When SnTi2Mg (P4/mmm) is calculated with r²SCAN, the imaginary dielectric function ε2 (interband only) at 0.5 eV is 39, the imaginary dielectric function ε2 (interband only) at 0.75 eV is 36, the imaginary dielectric function ε2 (interband only) at 1 eV is 29, the imaginary dielectric function ε2 (interband only) at 1.25 eV is 24, the imaginary dielectric function ε2 (interband only) at 1.5 eV is 27 and the imaginary dielectric function ε2 (interband only) at 2 eV is 19.
When Zr3In2Te6 (C2/m) is calculated with r2SCAN+rVV10, the imaginary dielectric function ε2 (interband only) at 0.5 eV is 6.6, the imaginary dielectric function ε2 (interband only) at 0.75 eV is 5.3, the imaginary dielectric function ε2 (interband only) at 1 eV is 7.8, the imaginary dielectric function ε2 (interband only) at 1.25 eV is 13, the imaginary dielectric function ε2 (interband only) at 1.5 eV is 13 and the imaginary dielectric function ε2 (interband only) at 2 eV is 9.9.
We ran r²SCAN on Ti2Ta3Ru (P63/mmc) and found that its imaginary dielectric function ε2 (interband only) at 0.5 eV is 67, its imaginary dielectric function ε2 (interband only) at 0.75 eV is 55, its imaginary dielectric function ε2 (interband only) at 1 eV is 51, its imaginary dielectric function ε2 (interband only) at 1.25 eV is 50, its imaginary dielectric function ε2 (interband only) at 1.5 eV is 47 and its imaginary dielectric function ε2 (interband only) at 2 eV is 23.
We ran r²SCAN on Pd2CaAsP (I4/mmm) and found that its imaginary dielectric function ε2 (interband only) at 3 eV is 7.5 and its imaginary dielectric function ε2 (interband only) at 5 eV is 7.6.
We ran r²SCAN on BaIrCuZn (R3m) and found that its imaginary dielectric function ε2 (interband only) at 0.5 eV is 18, its imaginary dielectric function ε2 (interband only) at 0.75 eV is 12, its imaginary dielectric function ε2 (interband only) at 1 eV is 27, its imaginary dielectric function ε2 (interband only) at 1.25 eV is 24, its imaginary dielectric function ε2 (interband only) at 1.5 eV is 17 and its imaginary dielectric function ε2 (interband only) at 2 eV is 15.
We ran r²SCAN on Sc4As2PS (P2/m) and found that its imaginary dielectric function ε2 (interband only) at 3 eV is 10 and its imaginary dielectric function ε2 (interband only) at 5 eV is 9.1.
When ZnAuMgSc (F-43m) is calculated with r²SCAN, the imaginary dielectric function ε2 (interband only) at 3 eV is 14 and the imaginary dielectric function ε2 (interband only) at 5 eV is 6.9.
When InAg4Ba5 (P4/mmm) is calculated with r²SCAN, the imaginary dielectric function ε2 (interband only) at 3 eV is 6.8 and the imaginary dielectric function ε2 (interband only) at 5 eV is 4.5.
We ran r²SCAN on Zr6CBi (R-3) and found that its imaginary dielectric function ε2 (interband only) at 0.5 eV is 57, its imaginary dielectric function ε2 (interband only) at 0.75 eV is 46, its imaginary dielectric function ε2 (interband only) at 1 eV is 36, its imaginary dielectric function ε2 (interband only) at 1.25 eV is 26, its imaginary dielectric function ε2 (interband only) at 1.5 eV is 27 and its imaginary dielectric function ε2 (interband only) at 2 eV is 21.
When Pt4PdMg5 (P4/mmm) is calculated with r²SCAN, the imaginary dielectric function ε2 (interband only) at 0.5 eV is 15, the imaginary dielectric function ε2 (interband only) at 0.75 eV is 21, the imaginary dielectric function ε2 (interband only) at 1 eV is 26, the imaginary dielectric function ε2 (interband only) at 1.25 eV is 24, the imaginary dielectric function ε2 (interband only) at 1.5 eV is 21 and the imaginary dielectric function ε2 (interband only) at 2 eV is 14.
When Ga7RhBa2 (P-4m2) is calculated with r²SCAN, the imaginary dielectric function ε2 (interband only) at 0.5 eV is 54, the imaginary dielectric function ε2 (interband only) at 0.75 eV is 48, the imaginary dielectric function ε2 (interband only) at 1 eV is 31, the imaginary dielectric function ε2 (interband only) at 1.25 eV is 22, the imaginary dielectric function ε2 (interband only) at 1.5 eV is 31 and the imaginary dielectric function ε2 (interband only) at 2 eV is 22.
When Ni3Mg2Si2 (Pmma) is calculated with r²SCAN, the imaginary dielectric function ε2 (interband only) at 3 eV is 9.1 and the imaginary dielectric function ε2 (interband only) at 5 eV is 6.7.
We ran r²SCAN on Cu3NiY2 (Pmm2) and found that its imaginary dielectric function ε2 (interband only) at 0.5 eV is 68, its imaginary dielectric function ε2 (interband only) at 0.75 eV is 58, its imaginary dielectric function ε2 (interband only) at 1 eV is 42, its imaginary dielectric function ε2 (interband only) at 1.25 eV is 26, its imaginary dielectric function ε2 (interband only) at 1.5 eV is 19 and its imaginary dielectric function ε2 (interband only) at 2 eV is 13.
When Cu2IrY2 (C2/m) is calculated with r²SCAN, the imaginary dielectric function ε2 (interband only) at 0.5 eV is 68, the imaginary dielectric function ε2 (interband only) at 0.75 eV is 48, the imaginary dielectric function ε2 (interband only) at 1 eV is 30, the imaginary dielectric function ε2 (interband only) at 1.25 eV is 25, the imaginary dielectric function ε2 (interband only) at 1.5 eV is 25 and the imaginary dielectric function ε2 (interband only) at 2 eV is 18.
We ran r²SCAN on AuPt4Fe5 (P4/mmm) and found that its imaginary dielectric function ε2 (interband only) at 3 eV is 15 and its imaginary dielectric function ε2 (interband only) at 5 eV is 6.8.
When Ga3PdSr (I4mm) is calculated with r²SCAN, the imaginary dielectric function ε2 (interband only) at 3 eV is 5.4 and the imaginary dielectric function ε2 (interband only) at 5 eV is 5.0.
We ran r2SCAN+rVV10 on SnIn4BiSe8 (R3m) and found that its imaginary dielectric function ε2 (interband only) at 3 eV is 9.7 and its imaginary dielectric function ε2 (interband only) at 5 eV is 8.9.
When AlWGe (P3212) is calculated with r²SCAN, the imaginary dielectric function ε2 (interband only) at 3 eV is 17 and the imaginary dielectric function ε2 (interband only) at 5 eV is 19.
When In3AgPtIrY3 (P-6) is calculated with r²SCAN, the imaginary dielectric function ε2 (interband only) at 3 eV is 13 and the imaginary dielectric function ε2 (interband only) at 5 eV is 6.4.
We ran r²SCAN on Ni8ScY3 (R3m) and found that its imaginary dielectric function ε2 (interband only) at 3 eV is 12 and its imaginary dielectric function ε2 (interband only) at 5 eV is 7.5.
We ran r²SCAN on GaAgHf (P-6m2) and found that its imaginary dielectric function ε2 (interband only) at 0.5 eV is 0.11, its imaginary dielectric function ε2 (interband only) at 0.75 eV is 6.4, its imaginary dielectric function ε2 (interband only) at 1 eV is 33, its imaginary dielectric function ε2 (interband only) at 1.25 eV is 39, its imaginary dielectric function ε2 (interband only) at 1.5 eV is 26 and its imaginary dielectric function ε2 (interband only) at 2 eV is 19.
We ran r²SCAN on CuHoGe (P63/mmc) and found that its imaginary dielectric function ε2 (interband only) at 3 eV is 8.1 and its imaginary dielectric function ε2 (interband only) at 5 eV is 10.
We ran r²SCAN on Al3Pd2Co (P4/mmm) and found that its imaginary dielectric function ε2 (interband only) at 0.5 eV is 34, its imaginary dielectric function ε2 (interband only) at 0.75 eV is 40, its imaginary dielectric function ε2 (interband only) at 1 eV is 40, its imaginary dielectric function ε2 (interband only) at 1.25 eV is 10, its imaginary dielectric function ε2 (interband only) at 1.5 eV is 6.1 and its imaginary dielectric function ε2 (interband only) at 2 eV is 5.8.
When Ir2Sr (P63/mmc) is calculated with r²SCAN, the imaginary dielectric function ε2 (interband only) at 0.5 eV is 35, the imaginary dielectric function ε2 (interband only) at 0.75 eV is 43, the imaginary dielectric function ε2 (interband only) at 1 eV is 47, the imaginary dielectric function ε2 (interband only) at 1.25 eV is 43, the imaginary dielectric function ε2 (interband only) at 1.5 eV is 35 and the imaginary dielectric function ε2 (interband only) at 2 eV is 26.
When GaZnCu2S4 (I-42m) is calculated with r²SCAN, the imaginary dielectric function ε2 (interband only) at 0.5 eV is 14, the imaginary dielectric function ε2 (interband only) at 0.75 eV is 4.5, the imaginary dielectric function ε2 (interband only) at 1 eV is 2.1, the imaginary dielectric function ε2 (interband only) at 1.25 eV is 0.53, the imaginary dielectric function ε2 (interband only) at 1.5 eV is 0.29 and the imaginary dielectric function ε2 (interband only) at 2 eV is 1.1.
We ran r²SCAN on CaLa3N4 (Pm-3m) and found that its imaginary dielectric function ε2 (interband only) at 3 eV is 2.4 and its imaginary dielectric function ε2 (interband only) at 5 eV is 4.6.
When CuPdYLa (F-43m) is calculated with r²SCAN, the imaginary dielectric function ε2 (interband only) at 0.5 eV is 92, the imaginary dielectric function ε2 (interband only) at 0.75 eV is 28, the imaginary dielectric function ε2 (interband only) at 1 eV is 17, the imaginary dielectric function ε2 (interband only) at 1.25 eV is 12, the imaginary dielectric function ε2 (interband only) at 1.5 eV is 7.6 and the imaginary dielectric function ε2 (interband only) at 2 eV is 12.
When SrMg5Zn3 (Cmcm) is calculated with r²SCAN, the imaginary dielectric function ε2 (interband only) at 3 eV is 7.4 and the imaginary dielectric function ε2 (interband only) at 5 eV is 1.8.
When Sb (Cmce) is calculated with r2SCAN+rVV10, the imaginary dielectric function ε2 (interband only) at 3 eV is 23 and the imaginary dielectric function ε2 (interband only) at 5 eV is 6.8.
When ScZr2Ga6 (P6/mmm) is calculated with r²SCAN, the imaginary dielectric function ε2 (interband only) at 0.5 eV is 27, the imaginary dielectric function ε2 (interband only) at 0.75 eV is 25, the imaginary dielectric function ε2 (interband only) at 1 eV is 29, the imaginary dielectric function ε2 (interband only) at 1.25 eV is 30, the imaginary dielectric function ε2 (interband only) at 1.5 eV is 24 and the imaginary dielectric function ε2 (interband only) at 2 eV is 22.
When SnCuPd4 (C2/m) is calculated with r²SCAN, the imaginary dielectric function ε2 (interband only) at 3 eV is 9.7 and the imaginary dielectric function ε2 (interband only) at 5 eV is 5.6.
We ran r²SCAN on In3CuRh2Mg3 (P-62m) and found that its imaginary dielectric function ε2 (interband only) at 0.5 eV is 121, its imaginary dielectric function ε2 (interband only) at 0.75 eV is 60, its imaginary dielectric function ε2 (interband only) at 1 eV is 41, its imaginary dielectric function ε2 (interband only) at 1.25 eV is 32, its imaginary dielectric function ε2 (interband only) at 1.5 eV is 25 and its imaginary dielectric function ε2 (interband only) at 2 eV is 14.